DFT results

- Ag1 Al1 Co1 in No. 156: DFT-r2SCAN net magnetic moment μ 0.51 Bohr magnetons per atom
- Ni1 Pd1 in No. 187, (10-10) plane strained biaxially by +2.25%, remaining dimensions unchanged: AM05 net magnetic moment μ 0.55 Bohr magnetons per atom